Simulation summary

Crystal & Space group & Functional & Remark & Result \\
\hline
tetragonal ScGeMoO$_{6}$ & P4$_{2}$nm, tetragonal & r2SCAN+U & - & shortest Ge–O distance 1.88 angstrom; shortest Mo–O distance 1.93 angstrom; shortest Sc–O distance 2.05 angstrom \\
tetragonal SnF$_{4}$ & I4$_{1}$/amd, tetragonal & DFT (r2SCAN) & - & calculated direct gap E$_{g}$,dir with spin-orbit coupling included 4.39 eV \\
rhombohedral CaCoGa$_{2}$ & R-3m, rhombohedral & DFT (r2SCAN) & - & mean Ca Bader volume 14.8 Å³; mean Co Bader volume 19.0 Å³; mean Ga Bader volume 20.9 Å³ \\
orthorhombic Ca$_{3}$Pd$_{3}$Cu & Cmcm, orthorhombic & DFT (r2SCAN) & - & small-sphere absorption in water over the 400–700 nm range 28 μm²/μm³; small-sphere absorption in water over the 700–1350 nm range 7.3 μm²/μm³ \\
monoclinic FeCo$_{6}$ & C2/m, monoclinic & DFT (r2SCAN) & metallic, and in good metals electrons carry most of the heat & Pugh's ratio B/G 1.87; longitudinal elastic wave velocity (v$_{l}$) 6.32 km s⁻¹; transverse elastic wave velocity v$_{t}$ 3.54 km s⁻¹; average speed of sound 3.94 km s⁻¹; Debye temperature 526 K; κ$_{ph}$,min 1.5 W/(m K) \\
Ce8CoS17 & C2/m & DFT (r2SCAN) & - & V/N 22.3 Å3/atom \\
Cs2KZrCl6 & Fm-3m & hybrid DFT (HSE06) & - & calculated minimum vertical gap between the valence and conduction bands 1.66 eV \\
tetragonal Sc$_{2}$Mn & I4/mmm, tetragonal & DFT (r2SCAN) & - & shortest Sc–Mn distance 2.94 angstrom \\
C6H16I2N2Pt & C2/c & r2SCAN+rVV10 shifted to the HSE06 gap & - & RI (long-wavelength limit) 1.86; optical dielectric constant 3.47; refractive index at 589 nm 1.92; long-wavelength Δn 0.179; 589 nm birefringence 0.219; Abbe number V$_{d}$ 21 \\
Ta3NbC4 & Cmmm & DFT (r2SCAN) & - & elastic stiffness C11 623 GPa; elastic stiffness C12 133 GPa; elastic stiffness C13 242 GPa; elastic stiffness C22 731 GPa; elastic stiffness C23 134 GPa; elastic stiffness C33 624 GPa \\
MoSe4I & P-1 & r2SCAN+rVV10 & - & calculated minimum vertical gap between the valence and conduction bands 1.28 eV; calculated E$_{g}$ (with SOC) 1.14 eV \\
Zr4CuP & P4/mcc & DFT (r2SCAN) & - & unscreened Drude plasma energy 3.06 eV; smallest principal value of unscreened ħω_p 2.63 eV; energy of the lowest plasmon mode 16.88 eV; plasmonic quality factor −ε$_{1}$/ε$_{2}$ at 633 nm 0.12; solar-weighted absorptance of an optically thick sample 39 %; T$_{lum}$ (film thickness 10 nm) 22 % \\
Ca2YWO6 & P21/c & r2SCAN+U & - & modulus of elasticity in shear 70.4 GPa; E 182 GPa; Poisson coefficient 0.30; ρ$_{calc}$ 5.74 g cm⁻³; bulk modulus 149 GPa; universal anisotropic index 0.18 \\
trigonal Sr$_{3}$Cu$_{2}$RuO$_{9}$ & P-3m1, trigonal & r2SCAN+U & - & Drude plasma frequency 1.11 eV; √⟨v_F²⟩ 1.18 ×10⁵ m/s; interconnect figure of merit ρλ 50.2 ×10⁻¹⁶ Ω m²; minimum plasma energy ħω_p 0.31 eV; largest intraband plasma frequency 1.34 eV; product of resistivity and electron mean free path along the most favourable axis 34.6 ×10⁻¹⁶ Ω m² \\
BaCaVO(PO4)2 & P21/c & r2SCAN+U & - & electron occupation of the 2p subshell per oxygen atom 5.1; occupied O 2p band centre relative to the VBM -3.78 eV \\
rhombohedral La$_{3}$LuZr$_{4}$O$_{14}$ & R-3m, rhombohedral & hybrid DFT (HSE06) & - & calculated electronic band gap 5.11 eV \\